First-principles data

Within DD-PBE0, amorphous gallium zinc oxide (Ga:Zn = 5:1 in atomic ratio) with interstitial hydrogen (mean across samples, EF at CBM, reservoir ½H₂) (remark: a learned potential made the glass; the activation energy is too high, to judge by measurements) is found to have a combined formation (lowest) and long-range migration energy, E_f + Eb, in the +1 charge state of 1.61 eV.

O-site vacancy in 5:1 In:Zn amorphous oxide (cation atomic ratio) (sample #2 (174 atoms), Fermi level at the CBM, relative to ½O₂) was studied in HISS (remark: a learned potential made the glass; not checked against measurements), where its combined formation (lowest) and long-range migration energy, E_f + Eb, in the +2 charge state equals 3.17 eV.

Within HSE06 (relaxed in HSE06), H interstitial in 1:2:1 (In:Ga:Zn) amorphous In-Ga-Zn oxide (sample #7 (171 atoms), Fermi level at the CBM, relative to ½H₂) (remark: a learned potential made the glass; the activation energy is too high, to judge by measurements) is found to have a combined formation (lowest) and long-range migration energy, E_f + Eb, in the +1 charge state of 0.62 eV.

Within HISS, an O vacancy in amorphous InGaZnO4 of low density (5.24 g/cm³) (168-atom sample no. 2, Fermi level at the conduction band minimum, against ½O2) (remark: a learned potential made the glass; not checked against measurements) is found to have a combined formation (lowest) and long-range migration energy, E_f + Eb, in the +2 charge state of 4.84 eV.